DFT results

When tetragonal La$_{2}$CaTe$_{4}$ [I-42d, tetragonal] is calculated with G0W0 from r2SCAN (with r2SCAN's spin-orbit coupling added), the computed lowest direct energy gap at the G0W0 level including spin–orbit interaction is 1.97 eV and the computed difference between the direct and fundamental band gaps (G0W0+SOC) is 0.00 eV.